Computed values

the gas-phase dissociation SiEt(OMe)3 → SiEt(OMe)2 + OCH3; ωB97M-V//ωB97X-D3(BJ) (remark: not checked against measurements); bond strength (BDE, 0 K) 5.26 eV
the gas-phase dissociation PO2Cl → POCl + O; CCSD(T)//ωB97X-D3(BJ) (remark: not checked against measurements); bond strength (BDE, 0 K) 4.84 eV
the gas-phase dissociation NEtMe2 → CH2NMe2 + CH3, parent molecule: ethyldimethylamine; CCSD(T)//ωB97X-D3(BJ) (remark: not checked against measurements); bond strength (BDE, 0 K) 3.43 eV
gas-phase dissociation AlPhCl2 → AlCl2 + Ph; CCSD(T)//ωB97X-D3(BJ) (remark: not checked against measurements); bond strength (BDE, 0 K) 4.09 eV